DFT results

## film of polar orthorhombic ZrO₂(100) on orthorhombic Ag₂BaSnSe₄(001)
r²SCAN+rVV10 results
interfacial work of separation: 0.681 J/m²
shortest distance across the interface: 2.14 angstrom
interface dipole: 0.106 eV

## InₓGa₁₋ₓAs (x = 0.25)/AlₓGa₁₋ₓAs (x = 0.0625) heterojunction, pseudomorphic on AlAs₀.₉₃₇₅P₀.₀₆₂₅(001)
HSE06 + spin-orbit coupling results
conduction band step from In₀.₂₅Ga₀.₇₅As to Al₀.₀₆₂₅Ga₀.₉₃₇₅As: 0.283 eV
valence band step from Al₀.₀₆₂₅Ga₀.₉₃₇₅As to In₀.₂₅Ga₀.₇₅As: 0.144 eV
calculated bandgap of In₀.₂₅Ga₀.₇₅As: 0.948 eV
calculated bandgap of Al₀.₀₆₂₅Ga₀.₉₃₇₅As: 1.38 eV

## CaGa₄Pt [Cmcm]
DFT (r2SCAN) results
heat of formation: -0.62 eV per atom

## I4/mmm Sr3Ti2O7(001) on P-62m CaP(10-10)
r²SCAN+rVV10 with HSE06 band edges results
valence band step from CaP to Sr₃Ti₂O₇: -2.96 eV
conduction band step from CaP to Sr₃Ti₂O₇: -0.530 eV

## GeH on GaTe
r²SCAN+rVV10 results
areal binding energy: 8.07 meV/Å^2
interfacial distance: 2.85 angstrom
interface dipole: 0.0224 eV

## Rh₂SiZr [Cmcm]
DFT (r2SCAN) results
atomic volume: 15.3 Å^3/atom

## B1 LiF(100) on a trigonal Ge₂As₂Te₅(0001) substrate
r²SCAN+rVV10 with HSE06 band edges results
valence band step from Ge₂As₂Te₅ to LiF: -4.50 eV
conduction band step from Ge₂As₂Te₅ to LiF: 6.89 eV

## Hf₂Si–Ge(100) interface
r²SCAN with HSE06 band edges results
electron injection barrier: 0.381 eV
hole injection barrier: 0.272 eV